cadmium iodide, freestanding sheet, with +2.25% equibiaxial strain applied in the sheet plane by HSE06@PBE → electron affinity 3.54 eV
YSc$_{4}$N$_{5}$ (C2/m, No. 12), (100) slab, 18.6 Å slab by GGA-PBE → electron affinity 3.25 eV
RbKCl2 (P4/mmm), (110) surface, 9.8 Å film by HSE06@PBE → electron affinity 1.10 eV
InAlAsSb (R3m, No. 160), (11-20) slab, 8.7 Å slab by r²SCAN → electron affinity 3.97 eV
chalcopyrite cadmium tin arsenide (I-42d, No. 122), (110) slab, 8.7 Å slab by r²SCAN → electron affinity 4.30 eV; vs measured: CdSnAs2 (I-42d): electron affinity 4.9 eV
TiGe$_{2}$O$_{6}$ (C2, No. 5), (001) slab, 17.3 Å slab by GGA-PBEsol → electron affinity 4.70 eV
Hf4P2Se3SCl2, sheet by r2SCAN+rVV10 (remark: doubtful) → electron affinity 5.04 eV
Cs$_{2}$AuCuO$_{2}$ (C2/m, No. 12), (010) slab, 11.6 Å slab by r2SCANh → electron affinity 0.93 eV
yttrium tantalate (P2$_{1}$/c, No. 14), (001) slab, 7.5 Å slab by GGA-PBE → electron affinity 2.13 eV
wurtzite cadmium selenide (P6$_{3}$mc, No. 186), (10-10) slab, 7.5 Å slab by HSE → electron affinity 3.99 eV; vs measured: CdSe (hexagonal, P63mc): electron affinity 4.95 eV
lutetium fluoride (P-3m1, No. 164), (11-20) slab, 5.8 Å slab by GGA-PBE → electron affinity 1.69 eV
ordered Sn$_{0.5}$Ge$_{0.5}$Te (Cm, No. 8), (010) slab, 4.3 Å slab by HSE → electron affinity 3.72 eV
ordered Sc$_{0.6}$Al$_{0.4}$N (I4/mmm, No. 139), (110) slab, 4.3 Å slab by GGA-PBEsol → electron affinity 2.38 eV
InAl2As3 (I-4m2), (100) surface, 6.2 Å film by SCAN → electron affinity 4.93 eV
GeSb2STe3 (R3m), sheet, 2 layers by DFT-LDA (remark: doubtful) → electron affinity 5.30 eV
WSSe (P-3m1, No. 164), freestanding sheet, layer count 3 by PBE+D3(BJ) (remark: doubtful) → electron affinity 4.28 eV
Y$_{2}$ScGaN$_{4}$ (R3m, No. 160), (11-20) slab, 8.2 Å slab by r²SCAN → electron affinity 2.14 eV
akimotoite (MgSiO3) (R-3), (11-20) surface, 4.7 Å film by r²SCAN → electron affinity 2.43 eV
K2Sb2HfS6 (P-3), (10-10) surface, 17.6 Å film by B3LYP+D3(BJ) → electron affinity 2.07 eV
sodium bismuth sulfide (R-3m, No. 166), (11-20) slab, 16.1 Å slab by GGA-PBEsol → electron affinity 3.36 eV
SnPt$_{2}$S$_{3}$Se$_{3}$ (Cm, No. 8), freestanding sheet, layer count 2 by DFT-LDA (remark: doubtful) → electron affinity 4.97 eV
AlSb, (110) film, about 9 Å thick by PBEsol+D3 → electron affinity 4.26 eV
Ca$_{4}$PAsI$_{2}$ (C2/m, No. 12), (010) slab, 4.4 Å slab by HSE06@PBE → electron affinity 2.25 eV
GaAlSe$_{3}$ (Cc, No. 9), (010) slab, 10.3 Å slab by GGA-PBE → electron affinity 4.24 eV
ordered AlP$_{0.5}$Sb$_{0.5}$ (R3m, No. 160), (11-20) slab, 10.3 Å slab by GGA-PBEsol → electron affinity 4.63 eV
indium monosulfide (P6$_{3}$/mmc, No. 194), freestanding sheet, layer count 3 by PBE+D3(BJ) → electron affinity 4.82 eV
zirconia (P4$_{2}$/nmc, No. 137), (100) slab, 9.0 Å slab by GGA-PBEsol → electron affinity 2.11 eV; vs measured: ZrO2 (phase not stated): electron affinity 2.07 eV
ordered Zr$_{0.5}$Ti$_{0.5}$O$_{2}$ (P2/c, No. 13), (010) slab, 11.0 Å slab by HSE → electron affinity 2.42 eV
titanium dioxide (Pnma, No. 62), (001) slab, 13.5 Å slab by SCAN → electron affinity 3.88 eV; vs measured: TiO2 (phase not stated): electron affinity 4 eV
bismuth telluride (R-3m, No. 166), freestanding sheet, layer count 2 by HSEsol → electron affinity 4.40 eV; vs measured: Bi2Te3 (R-3m): electron affinity 5.2 eV
molybdenum disulfide, freestanding sheet by GGA-PBEsol → electron affinity 4.35 eV
Na$_{4}$H$_{3}$F (P4/mmm, No. 123), (110) slab, 4.8 Å slab by DFT-LDA → electron affinity 1.39 eV